{"formula": "5-layer stack of BN in Ab Ca Ac Cb Bc stacking", "case": "sites labeled bottom to top, uppercase for anions and lowercase for cations", "xc": "rev-vdW-DF2 with spin-orbit coupling", "remark": "not checked against measurements", "CBM at M vs. vacuum (top surface) [eV]": -1.736, "projected weight of the lowest-energy conduction band state on layer 1 from the bottom [%]": 1, "projected weight of the lowest-energy conduction band state on layer 2 from the bottom [%]": 8, "projected weight of the lowest-energy conduction band state on layer 3 from the bottom [%]": 24, "projected weight of the lowest-energy conduction band state on layer 4 from the bottom [%]": 42, "projected weight of the lowest-energy conduction band state on layer 5 from the bottom [%]": 26}
{"formula": "EtI adsorbed on Si(100)-(2×1), with one H on each dimer atom", "case": "0.85 intact molecules per nm²", "xc": "r2SCAN+rVV10", "adsorption-induced deformation energy of the surface [eV]": 0.01, "E_def(adsorbate) [eV]": 0.00, "interaction energy between the distorted adsorbate and distorted surface [eV]": -0.31, "nonlocal correlation contribution to the adsorption energy (dispersion) [eV]": -0.23}